{"formula": "RbOH", "sg": "Cmcm, orthorhombic", "case": "under biaxial strain of +2% in the (001) plane", "xc": "revPBE", "remark": "doubtful: it relaxed to a cell whose proportions differ from the given one's by over 8%", "E(ε) − E(0) [meV per atom]": 1.327, "average in-plane stress (tensile positive) [GPa]": 0.472}
{"formula": "Cs2PbO3", "sg": "Cmc21, orthorhombic", "case": "uniaxial strain ε = +2% along [001]", "xc": "PBE", "E(ε) − E(0) [meV per atom]": 2.000, "tension-positive uniaxial stress [GPa]": 1.435}
{"formula": "ZnGeN2", "sg": "R3m", "case": "+0.8% biaxial strain in the (0001) plane", "xc": "PBE", "E(ε) − E(0) [meV per atom]": 1.558, "average in-plane stress (tensile positive) [GPa]": 2.533}
{"formula": "SiC", "sg": "P-6m2", "case": "+1% uniaxial strain along [1-100]", "xc": "r2SCAN+rVV10", "E(ε) − E(0) [meV per atom]": 2.121, "tension-positive uniaxial stress [GPa]": 4.883}
{"formula": "WMo5", "sg": "C2/m, monoclinic", "case": "under biaxial strain of +1% in the (100) plane", "xc": "EAM (force field)", "E(ε) − E(0) [meV per atom]": 4.594, "average in-plane stress (tensile positive) [GPa]": 4.643}
{"formula": "TlI", "sg": "Fm-3m", "case": "-0.5% biaxial strain in the (001) plane", "xc": "WC", "E(ε) − E(0) [meV per atom]": 0.396, "average in-plane stress (tensile positive) [GPa]": -0.327}
{"formula": "ThAu", "sg": "Cmcm", "case": "+1.5% biaxial strain in the (001) plane", "xc": "MACE-MPA-0 (machine-learned potential)", "E(ε) − E(0) [meV per atom]": 2.775, "average in-plane stress (tensile positive) [GPa]": 1.087}
{"formula": "Ga2TiO5", "sg": "C2/c, monoclinic", "case": "uniaxial strain ε = +0.8% along [010]", "xc": "optB88-vdW", "E(ε) − E(0) [meV per atom]": 0.440, "tension-positive uniaxial stress [GPa]": 1.683}